According to PBE0-D3(BJ), the gas-phase reaction SiMe(NMe2)3 → SiHMe(NMe2)2 + MeN=CH2 has a magnitude of the imaginary frequency at the transition state of 587 1/cm, a r‡(C···H), breaking of 1.416 Å, a r‡(Si···N), breaking of 2.239 Å and a transition-state Si-H bond length (bond being formed) of 1.666 Å.

At the PBE0-D3(BJ) level, the gas-phase reaction AlH2Et → AlH3 + C2H4 shows a magnitude of the imaginary frequency at the transition state of 686 1/cm, a r‡(C···H), breaking of 1.760 Å, a r‡(Al···C), breaking of 2.149 Å and a transition-state Al-H bond length (bond being formed) of 1.660 Å.

According to PBE0-D3(BJ), the gas-phase reaction VCl4 + HF → VFCl3 + HCl has a magnitude of the imaginary frequency at the transition state of 489 1/cm, a r‡(F···H), breaking of 1.162 Å, a r‡(V···Cl), breaking of 2.493 Å, a transition-state Cl-H bond length (bond being formed) of 1.519 Å and a transition-state V-F bond length (bond being formed) of 1.943 Å.

According to PBE0-D3(BJ), the gas-phase reaction P(NHtBu)3 → P(NH2)(NHtBu)2 + Me2C=CH2 has a magnitude of the imaginary frequency at the transition state of 1055 1/cm, a r‡(C···H), breaking of 1.713 Å, a r‡(N···C), breaking of 1.565 Å and a transition-state N-H bond length (bond being formed) of 1.141 Å.

At the PBE0-D3(BJ) level, the gas-phase reaction Rh(iPr-amd)3 + NH3 → Rh(NH2)(iPr-amd)2 + HiPr-amd (iPr-amd: N,N'-diisopropylacetamidinato) shows a magnitude of the imaginary frequency at the transition state of 797 1/cm, a r‡(N···H), breaking of 1.283 Å, a r‡(Rh···N), breaking of 3.276 Å, a transition-state N-H bond length (bond being formed) of 1.235 Å and a transition-state Rh-N bond length (bond being formed) of 2.035 Å.

According to PBE0-D3(BJ), the gas-phase reaction Ru(EtCp)Me(CO)2 + H2 → Ru(EtCp)H(CO)2 + CH4 has a magnitude of the imaginary frequency at the transition state of 1040 1/cm, a d‡(H···H), breaking bond of 1.101 Å, a r‡(Ru···C), breaking of 2.247 Å, a transition-state C-H bond length (bond being formed) of 1.503 Å and a transition-state Ru-H bond length (bond being formed) of 1.691 Å.

At the PBE0-D3(BJ) level, the gas-phase reaction SiH2Br2 + H2O → SiHBr2(OH) + H2 shows a magnitude of the imaginary frequency at the transition state of 1349 1/cm, a r‡(O···H), breaking of 1.132 Å, a r‡(Si···H), breaking of 1.698 Å, a H-H distance of the forming bond at the TS of 1.142 Å and a transition-state Si-O bond length (bond being formed) of 1.804 Å.

According to PBE0-D3(BJ), the gas-phase reaction InH2Me → InH + CH4 has a magnitude of the imaginary frequency at the transition state of 1215 1/cm, a r‡(In···H), breaking of 1.686 Å, a r‡(In···C), breaking of 2.483 Å and a transition-state C-H bond length (bond being formed) of 1.868 Å.

According to PBE0-D3(BJ), the gas-phase reaction Rh(C5Me5)(chd) + H2 → RhH(chd) + C5Me5H (chd: 1,3-cyclohexadiene) has a magnitude of the imaginary frequency at the transition state of 1010 1/cm, a d‡(H···H), breaking bond of 1.172 Å, a r‡(Rh···C), breaking of 2.635 Å, a transition-state C-H bond length (bond being formed) of 1.522 Å and a transition-state Rh-H bond length (bond being formed) of 1.620 Å.

According to ωB97M-V, the gas-phase reaction CH3F → CHF + H2 has a magnitude of the imaginary frequency at the transition state of 586 1/cm, a shortest C-H distance in the transition state (breaking bond) of 1.569 Å, a longest C-H distance in the transition state (breaking bond) of 1.884 Å and a H–H distance at the transition state (forming bond) of 0.79 Å.

According to PBE0-D3(BJ), the gas-phase reaction Al(CH3CH(CH3)O)(CH3)2 → Al(CH3)3 + CH3CHO has a magnitude of the imaginary frequency at the transition state of 242 1/cm, a d(C–C) at the saddle point for the bond being cleaved of 2.351 Å, a d(Al–O) at the transition state for the bond being cleaved of 1.899 Å and a forming Al-C bond distance at the TS of 2.082 Å.

According to PBE0-D3(BJ), the gas-phase reaction Zr(NMe2)3(OEt) → Zr(NMe2)3(OH) + C2H4 has a magnitude of the imaginary frequency at the transition state of 1802 1/cm, a r‡(C···H), breaking of 1.504 Å, a r‡(O···C), breaking of 1.746 Å and a transition-state O-H bond length (bond being formed) of 1.174 Å.

According to PBE0-D3(BJ), the gas-phase reaction GaMe2(OEt) → GaHMe2 + MeCHO has a magnitude of the imaginary frequency at the transition state of 366 1/cm, a r‡(C···H), breaking of 1.858 Å, a r‡(Ga···O), breaking of 2.111 Å and a transition-state Ga-H bond length (bond being formed) of 1.655 Å.

According to PBE0-D3(BJ), the gas-phase reaction P(NEt2)3 → P(NHEt)(NEt2)2 + C2H4 has a magnitude of the imaginary frequency at the transition state of 904 1/cm, a r‡(C···H), breaking of 1.755 Å, a r‡(N···C), breaking of 1.558 Å and a transition-state N-H bond length (bond being formed) of 1.131 Å.

At the PBE0-D3(BJ) level, the gas-phase reaction SiPh(OMe)3 + NH3 → SiPh(NH2)(OMe)2 + MeOH shows a magnitude of the imaginary frequency at the transition state of 1114 1/cm, a r‡(N···H), breaking of 1.275 Å, a r‡(Si···O), breaking of 1.949 Å, a transition-state O-H bond length (bond being formed) of 1.197 Å and a transition-state Si-N bond length (bond being formed) of 1.875 Å.

At the PBE0-D3(BJ) level, the gas-phase reaction Si(CH3)3(N(C(CH3)(NCH3))(CH3)) → CH3NC(CH3)NCH2 + SiH(CH3)3 shows a magnitude of the imaginary frequency at the transition state of 283 1/cm, a d(C–H) at the transition state for the bond being cleaved of 1.261 Å, a d(Si–N) at the transition state for the bond being cleaved of 2.539 Å and a forming Si-H bond distance at the TS of 1.672 Å.

According to PBE0-D3(BJ), the gas-phase reaction Al(N(CH3)2)Cl2 → AlHCl2 + CH3NCH2 has a magnitude of the imaginary frequency at the transition state of 557 1/cm, a d(C–H) at the transition state for the bond being cleaved of 1.775 Å, a d(Al–N) at the transition state for the bond being cleaved of 1.93 Å and a forming Al-H bond distance at the TS of 1.692 Å.

According to PBE0-D3(BJ), the gas-phase reaction Sr(NEtMe)2 → SrH(NEtMe) + MeN=CHMe has a magnitude of the imaginary frequency at the transition state of 212 1/cm, a r‡(C···H), breaking of 2.299 Å, a r‡(Sr···N), breaking of 2.552 Å and a transition-state Sr-H bond length (bond being formed) of 2.231 Å.

According to PBE0-D3(BJ), the gas-phase reaction SnCl4 + H2S → SnCl3(SH) + HCl has a magnitude of the imaginary frequency at the transition state of 547 1/cm, a r‡(S···H), breaking of 1.572 Å, a r‡(Sn···Cl), breaking of 2.660 Å, a transition-state Cl-H bond length (bond being formed) of 1.625 Å and a transition-state Sn-S bond length (bond being formed) of 2.540 Å.

At the PBE0-D3(BJ) level, the gas-phase reaction Bi(OtBu)3 + NH3 → Bi(NH2)(OtBu)2 + tBuOH shows a magnitude of the imaginary frequency at the transition state of 336 1/cm, a r‡(N···H), breaking of 1.419 Å, a r‡(Bi···O), breaking of 2.351 Å, a transition-state O-H bond length (bond being formed) of 1.091 Å and a transition-state Bi-N bond length (bond being formed) of 2.330 Å.

At the PBE0-D3(BJ) level, the gas-phase reaction Si(NEtMe)4 + NH3 → Si(NH2)(NEtMe)3 + HNEtMe shows a magnitude of the imaginary frequency at the transition state of 1042 1/cm, a r‡(N···H), breaking of 1.356 Å, a r‡(Si···N), breaking of 1.945 Å, a transition-state N-H bond length (bond being formed) of 1.202 Å and a transition-state Si-N bond length (bond being formed) of 2.042 Å.

According to PBE0-D3(BJ), the gas-phase reaction Ir(allyl)(C2H4)2 + NH3 → Ir(NH2)(C2H4)2 + propene has a magnitude of the imaginary frequency at the transition state of 1594 1/cm, a r‡(N···H), breaking of 1.412 Å, a r‡(Ir···C), breaking of 2.367 Å, a transition-state C-H bond length (bond being formed) of 1.386 Å and a transition-state Ir-N bond length (bond being formed) of 2.087 Å.

At the PBE0-D3(BJ) level, the gas-phase reaction In(OtBu)3 → In(OH)(OtBu)2 + Me2C=CH2 shows a magnitude of the imaginary frequency at the transition state of 1760 1/cm, a r‡(C···H), breaking of 1.354 Å, a r‡(O···C), breaking of 1.973 Å and a transition-state O-H bond length (bond being formed) of 1.262 Å.

At the PBE0-D3(BJ) level, the gas-phase reaction Pt(CH2CHCH2)2 → Pt + CH2CHCH2CH2CHCH2 shows a magnitude of the imaginary frequency at the transition state of 347 1/cm, a d(Pt–C) at the transition state for the bond being cleaved of 2.506 Å and a C–C distance at the transition state (forming bond) of 2.345 Å.

At the PBE0-D3(BJ) level, the gas-phase reaction PdCp(allyl) + NH3 → PdCp(NH2) + propene shows a magnitude of the imaginary frequency at the transition state of 1194 1/cm, a r‡(N···H), breaking of 1.410 Å, a r‡(Pd···C), breaking of 3.319 Å, a transition-state C-H bond length (bond being formed) of 1.296 Å and a transition-state Pd-N bond length (bond being formed) of 2.030 Å.

At the PBE0-D3(BJ) level, the gas-phase reaction Sn(NEtMe)4 → SnH(NEtMe)3 + MeN=CHMe shows a magnitude of the imaginary frequency at the transition state of 768 1/cm, a r‡(C···H), breaking of 1.776 Å, a r‡(Sn···N), breaking of 2.266 Å and a transition-state Sn-H bond length (bond being formed) of 1.956 Å.

According to PBE0-D3(BJ), the gas-phase reaction AlMeCl2 + HF → AlFCl2 + CH4 has a magnitude of the imaginary frequency at the transition state of 658 1/cm, a r‡(F···H), breaking of 1.067 Å, a r‡(Al···C), breaking of 2.035 Å, a transition-state C-H bond length (bond being formed) of 1.579 Å and a transition-state Al-F bond length (bond being formed) of 1.888 Å.

According to PBE0-D3(BJ), the gas-phase reaction Zr(MeCp)2Me(OMe) + HF → Zr(MeCp)2F(OMe) + CH4 has a magnitude of the imaginary frequency at the transition state of 297 1/cm, a r‡(F···H), breaking of 1.066 Å, a r‡(Zr···C), breaking of 2.432 Å, a transition-state C-H bond length (bond being formed) of 1.493 Å and a transition-state Zr-F bond length (bond being formed) of 2.622 Å.

At the PBE0-D3(BJ) level, the gas-phase reaction AlMe2(nPr) → AlHMe2 + propene shows a magnitude of the imaginary frequency at the transition state of 614 1/cm, a r‡(C···H), breaking of 1.751 Å, a r‡(Al···C), breaking of 2.137 Å and a transition-state Al-H bond length (bond being formed) of 1.669 Å.

At the PBE0-D3(BJ) level, the gas-phase reaction Se(NEtMe)2 + H2O → Se(NEtMe)(OH) + HNEtMe shows a magnitude of the imaginary frequency at the transition state of 152 1/cm, a r‡(O···H), breaking of 1.815 Å, a r‡(Se···N), breaking of 2.487 Å, a transition-state N-H bond length (bond being formed) of 1.021 Å and a transition-state Se-O bond length (bond being formed) of 2.022 Å.

According to PBE0-D3(BJ), the gas-phase reaction SbH2(NMe2) → SbH + HNMe2 has a magnitude of the imaginary frequency at the transition state of 1450 1/cm, a r‡(Sb···H), breaking of 1.804 Å, a r‡(Sb···N), breaking of 2.191 Å and a transition-state N-H bond length (bond being formed) of 1.505 Å.

At the PBE0-D3(BJ) level, the gas-phase reaction Hf(MeCp)2Me(OMe) + H2O → Hf(MeCp)Me(OH)(OMe) + MeCpH shows a magnitude of the imaginary frequency at the transition state of 969 1/cm, a r‡(O···H), breaking of 1.312 Å, a r‡(Hf···C), breaking of 3.770 Å, a transition-state C-H bond length (bond being formed) of 1.321 Å and a transition-state Hf-O bond length (bond being formed) of 2.107 Å.